Formula & Symmetry & Case & Functional & Remark & Specific surface energy [J/m^2] \\
\hline
(010) Al$_2$BAs$_3$ surface & Imm2, No. 44 & slab thickness = 17.1 Å & r²SCAN & - & 1.1 \\
(001) PdYMg surface & Pnma, No. 62 & slab thickness = 8.6 Å & GGA-PBEsol & - & 1.3 \\
(110) AuSb surface & Fm$\bar{3}$m, No. 225 & slab thickness = 4.0 Å & HSE12s & doubtful: it includes the strain energy of another functional's geometry & 0.6 \\
(100) Ga$_5$As$_4$Sb surface & I$\bar{4}$, No. 82 & slab thickness = 18.2 Å & GGA-PBEsol & - & 0.9 \\
(110) ZnNiHfMg surface & F$\bar{4}$3m, No. 216 & slab thickness = 6.7 Å & HSE & doubtful: it includes the strain energy of another functional's geometry & 1.5 \\
CaNiSi2 & P63/mmc & (11-20) surface, 7.7 Å film & DFT-LDA & doubtful: it includes the strain energy of another functional's geometry & 1.4 \\
(110) ZnCuLaMg surface & F$\bar{4}$3m, No. 216 & slab thickness = 7.3 Å & PET-MAD-S 1.6 (machine-learned potential) & - & 0.9 \\
(010) Cu$_3$NiCo$_3$ surface & Imm2, No. 44 & slab thickness = 3.5 Å & r²SCAN & - & 2.1 \\
(10$\bar{1}$1) Ir$_3$Ti surface & P6$_3$/mmc, No. 194 & slab thickness = 9.6 Å & r²SCAN & - & 3.0 \\
(010) Fe$_2$CuS$_3$ surface & Pnma, No. 62 & slab thickness = 4.8 Å & PET-OMAD-S (machine-learned potential) & - & 0.9 \\
Sr5N2S2 & C2/m & (100) surface, 11.3 Å film & HISS & doubtful: it includes the strain energy of another functional's geometry & 0.4 \\
(100) Pd$_2$Ca$_4$N surface & I4/mmm, No. 139 & slab thickness = 9.3 Å & r²SCAN & doubtful: it includes the strain energy of another functional's geometry & 0.7 \\
(100) Ni$_5$V surface & Cmmm, No. 65 & slab thickness = 7.0 Å & HSE & doubtful: it includes the strain energy of another functional's geometry & 2.5 \\
(100) Ni$_5$Ru$_4$V$_4$ surface & I4/m, No. 87 & slab thickness = 13.8 Å & PET-OMat-S (machine-learned potential) & - & 2.8 \\
(010) InCd$_2$CuSe$_4$ surface & Cm, No. 8 & slab thickness = 6.3 Å & GGA-PBEsol & - & 0.4 \\
AgAuAl2O4 & P-6m2 & (11-20) surface, 7.2 Å film & r²SCAN & - & 1.4 \\
(100) PdLaGeP surface & P4/nmm, No. 129 & slab thickness = 12.5 Å & r²SCAN+SOC & doubtful: it includes the strain energy of another functional's geometry & 1.2 \\
Co3B & Pnma & (100) surface, 5.1 Å film & HSE & doubtful: it includes the strain energy of another functional's geometry & 2.1 \\
PdAgS4 & P2/c & (010) surface, 7.7 Å film & HISS & doubtful: it includes the strain energy of another functional's geometry & 0.1 \\
RuGeSi & P4/nmm & (001) surface, 10.7 Å film & r²SCAN & - & 1.1 \\
(100) SnNbY surface & P4/nmm, No. 129 & slab thickness = 4.2 Å & HISS & doubtful: it includes the strain energy of another functional's geometry & 1.6 \\
(0001) Co$_3$Fe$_4$ surface & R$\bar{3}$m, No. 166 & slab thickness = 17.0 Å & r²SCAN+rVV10 & - & 3.0 \\
K2AgVS4 & Fddd & (010) surface, 16.1 Å film & GGA-PBEsol & - & 0.2 \\
barium hafnium sulfide (BaHfS$_3$) & R$\bar{3}$c, No. 167 & (10$\bar{1}$0) facet, slab thickness = 4.1 Å & PET-MAD-S 1.6 (machine-learned potential) & - & 0.5 \\
(001) Sc$_2$YTe$_4$ surface & C2/m, No. 12 & slab thickness = 12.8 Å & SevenNet-l3i5 (machine-learned potential) & - & 0.8 \\
Ti4In2C & I41/amd & (001) surface, 6.4 Å film & HSE & doubtful: it includes the strain energy of another functional's geometry & 1.1 \\
(100) Cu$_2$SrSiS$_4$ surface & I$\bar{4}$2m, No. 121 & slab thickness = 12.3 Å & HSE & - & 0.4 \\
(010) ZnCu$_5$Au$_4$ surface & C2/m, No. 12 & slab thickness = 5.8 Å & r²SCAN & - & 1.3 \\
(111) Ga$_3$Y surface & Pm$\bar{3}$m, No. 221 & slab thickness = 9.7 Å & PET-OMAD-S (machine-learned potential) & - & 1.0 \\
(100) MnMg$_3$O$_4$ surface & I4/mmm, No. 139 & slab thickness = 4.3 Å & PBEsol+SOC & not the ground state; doubtful: it includes the strain energy of another functional's geometry & 0.9 \\
NbTi2C3 & P-3m1 & (10-10) surface, 10.7 Å film & rev-vdW-DF2 & doubtful: it includes the strain energy of another functional's geometry & 4.0 \\
(110) Ni$_4$Rh surface & I4/m, No. 87 & slab thickness = 7.9 Å & HSE & doubtful: it includes the strain energy of another functional's geometry & 1.8 \\